Simulation summary

r2SCAN+rVV10 predicts that HgSnGeAs2 [Imma] has a formation energy of 0.1 eV/atom. In the lab, TlInTe2 (I4/mcm) shows a band gap of 0.86 eV (indirect). QSGW with the vertex gives tetragonal thallium indium ditelluride a fundamental gap from vertex-corrected quasiparticle self-consistent GW of 1.21 eV and a lowest direct QP bandgap (QSGW incl. vertex correction) of 1.42 eV. r2SCAN+U gives Mg6Ni4Mn5O20 [C2] a calculated minimum direct band gap of 2.64 eV. r2SCAN+rVV10 gives Sb2Se2S [R-3m] a magnetic moment per atom of 0.0 μB per atom. r2SCAN meta-GGA gives FeAuSi2 [P4/mmm] a maximum local moment m_max of 0.57 Bohr magnetons, a magnetisation μ0M of 0.02 T, a magnitude of the spin polarisation P at the Fermi energy of 24 % and a ferromagnetic stabilization energy relative to the lowest competing magnetic order of -6 meV per magnetic atom. r2SCAN meta-GGA gives MgCo2Be8Si [P3m1] a K0 of 150 GPa. r2SCAN+U predicts that MgTi3O4 [Pnma] has a maximum local moment m_max of 0.54 Bohr magnetons, a magnetisation μ0M of 0.00 T and a ferromagnetic stabilization energy relative to the lowest competing magnetic order of -41 meV per magnetic atom. the RPA on formation and cohesion (on r2SCAN's orbitals) gives chalcopyrite MgSiN2 [I-42d] a ΔEf^RPA of -1.29 eV/atom and a RPA cohesive energy of 5.13 eV/atom.